r2SCAN predicts that In at the Σ7 (321)[-111] symmetric tilt grain boundary in bcc Mo (Mo substitutional site, 2.0 Å off the boundary plane, 1 solute/0.93 nm²) (remark: this method missed its lab check) has a ΔE_seg (bulk Mo substitutional reference, negative = exothermic segregation) of -0.29 eV.